Computed values

At the PET-OMat-S (machine-learned potential) level, NiAs-type IrSn (P6₃/mmc) (+1.6% (0001) biaxial strain, out-of-plane dimension fixed) shows an energy relative to the unstrained cell of 9.227 meV/atom and a mean in-plane stress, positive in tension of 4.443 GPa.

At the r²SCAN level, fcc Ca ((111) biaxial strain, ε = +1%) shows an energy relative to the unstrained cell of 1.097 meV/atom and a mean in-plane stress, positive in tension of 0.414 GPa.

At the r²SCAN+D4 level, B1 BaSe (+1% (001) biaxial strain, out-of-plane dimension fixed) shows an energy relative to the unstrained cell of 2.161 meV/atom and a mean in-plane stress, positive in tension of 0.984 GPa.

According to GGA-PBEsol, Ga₃NP₂ (I-4m2) ((001) biaxial strain, ε = -0.75%) has an energy relative to the unstrained cell of 1.309 meV/atom.

According to GFN1-xTB (tight binding), InAl₂P₂As (I-4m2) ((001) biaxial strain, ε = +1.5%) has an energy relative to the unstrained cell of 2.221 meV/atom and a mean in-plane stress, positive in tension of 1.012 GPa.

At the GGA-PBE level, cooperite (PtS) (uniaxial ε_[001] = -2.25%, ε⊥ = 0) shows an energy relative to the unstrained cell of 9.302 meV/atom and a uniaxial stress, positive in tension of -6.953 GPa.

At the SevenNet-l3i5+D3(BJ) (machine-learned potential) level, KYS₂ (R-3m) ((0001) biaxial strain, ε = -1.5%) shows an energy relative to the unstrained cell of 3.368 meV/atom and a mean in-plane stress, positive in tension of -1.452 GPa.

According to PET-OMat-S (machine-learned potential), cubic BaF2 (Fm-3m) (-3% biaxial strain in the (111) plane) has an energy relative to the unstrained cell of 11.41 meV/atom and a mean in-plane stress, positive in tension of -3.032 GPa.

According to MACE-MPA-0 (machine-learned potential), GeC (R-3m) (+2.4% (0001) biaxial strain, out-of-plane dimension fixed) has an energy relative to the unstrained cell of 18.12 meV/atom and a mean in-plane stress, positive in tension of 8.898 GPa.

According to PET-OMAD-S (machine-learned potential), galena (PbS) (+3% (001) biaxial strain, out-of-plane dimension fixed) has an energy relative to the unstrained cell of 19.24 meV/atom and a mean in-plane stress, positive in tension of 3.662 GPa.

According to optB86b-vdW, Ge₂Si (I4₁/amd) (+3% (001) biaxial strain, out-of-plane dimension fixed) has an energy relative to the unstrained cell of 19.60 meV/atom and a mean in-plane stress, positive in tension of 4.332 GPa.

At the EAM (force field) level, bcc Na ([110], [001] shear strain component = +3.38%) shows an energy relative to the unstrained cell of 0.787 meV/atom and a shear stress of 0.190 GPa.

According to MEAM (force field), zinc-blende SiC (+3% (110) biaxial strain, out-of-plane dimension fixed) has an energy relative to the unstrained cell of 30.12 meV/atom and a mean in-plane stress, positive in tension of 14.63 GPa.

According to SevenNet-l3i5 (machine-learned potential), Sn2GeSi (P-4m2) (+3.6% biaxial strain in the (001) plane) has an energy relative to the unstrained cell of 16.60 meV/atom and a mean in-plane stress, positive in tension of 2.553 GPa.

According to TPSS, ordered Sn₀.₂₅Si₀.₇₅ (P-4m2) (ε_[100] = -2.4%, uniaxial) has an energy relative to the unstrained cell of 5.529 meV/atom and a uniaxial stress, positive in tension of -3.151 GPa.

At the r²SCAN level, rorisite (CaFCl) (P4/nmm) ((001) biaxial strain, ε = +3%) shows an energy relative to the unstrained cell of 6.912 meV/atom and a mean in-plane stress, positive in tension of 2.232 GPa.